DFT results

| crystal | space group | system | functional | remark | result | experiment |
|---|---|---|---|---|---|---|
| orthorhombic Sr$_3$Ga$_2$SnPb | No. 44 | keeping the Sr$_3$Ga$_2$SnGe lattice | r2SCAN+SOC | - | density of electronic states g(E) within roughly 0.2 eV on either side of the Fermi level 0.262 states/eV per atom | - |
| rhombohedral Ga$_2$Sc$_2$AlN$_5$ | No. 160 | external pressure of 9 GPa | PBEsol | - | low-frequency dielectric constant 38.7 | - |
| orthorhombic K$_2$AuBr$_2$Cl$_2$ | No. 65 | - | HISS+SOC | without LO-TO splitting | highest-frequency Γ mode without LO–TO splitting 277 1/cm | - |
| tetragonal MgZnSeS | No. 109 | - | PET-MAD-S 1.6 (machine-learned potential) | - | E$_{form}$ -1.08 eV atom⁻¹ | - |
| monoclinic HfTa$_2$Nb$_2$ | No. 12 | keeping the TiTa$_2$Nb$_2$ lattice | r2SCAN | - | density of electronic states g(E) within roughly 0.2 eV on either side of the Fermi level 1.343 states/eV per atom | - |
| rhombohedral HfTiWC$_2$ | No. 160 | - | PBEsol | - | density of electronic states g(E) within roughly 0.2 eV on either side of the Fermi level 0.331 states/eV per atom; Hill shear modulus 138.9 GPa; VRH-averaged elastic modulus E 349.6 GPa; elastic tensor component C$_{11}$ 422.7 GPa; elastic tensor component C$_{12}$ 121.7 GPa; elastic tensor component C$_{13}$ 156.1 GPa | - |
| rhombohedral Lu$_6$WS$_{12}$ | No. 148 | - | PBEsol | without LO-TO splitting | highest-frequency Γ mode without LO–TO splitting 414 1/cm | - |
| Hf3ZrCN2 | I4mm | - | optB88-vdW | doubtful: it includes the strain energy of another functional's geometry | E$_{form}$ -1.55 eV atom⁻¹ | - |
| rhombohedral In$_3$Ga$_2$Tl$_2$P$_7$ | No. 160 | - | HSE03 | - | effective mass of electrons 0.05 m_e | - |
| orthorhombic SnPtSe$_4$ | No. 74 | - | r2SCAN | - | effective mass of electrons 0.36 m_e | - |
| rhombohedral KBr$_2$Cl | No. 166 | - | r2SCAN | - | frequency of the highest optical mode at Γ in the computed cell 193.3 1/cm; ΔE$_{mix}$ vs. R$\bar{3}$m KBr$_3$ and R$\bar{3}$m KCl$_3$ 67.01 meV atom⁻¹ | - |
| trigonal GeSi$_5$ | No. 156 | - | PBEsol | without LO-TO splitting | highest-frequency Γ mode without LO–TO splitting 497 1/cm | - |
| orthorhombic SnPbGe$_4$ | No. 44 | [010]–[100] shear strain: +4.5% | PET-OMAD-S (machine-learned potential) | - | energy relative to the unstrained structure 2.358 meV atom⁻¹; shearing stress (τ) 0.607 GPa | - |
| rhombohedral Bi$_2$Te$_3$ | - | external pressure of 4.5 GPa | HSE06+D3(BJ) | - | theoretical min. direct gap 0.579 eV | Bi2Te3 (R-3m) at ambient pressure: smallest direct gap 0.18 eV |
| V2Co3Ni | Cmmm | at 10 GPa | r2SCAN | - | maximum first-shell Ni–neighbour separation r$_{max}$ 2.453 Å; ΔV/V$_0$ -3.546 % | - |
| hexagonal Zr$_4$AlB$_7$ | No. 187 | - | r2SCAN | - | density of electronic states g(E) within roughly 0.4 eV on either side of the Fermi level 0.112 states/eV per atom; frequency of the highest optical mode at Γ in the computed cell 786.9 1/cm | - |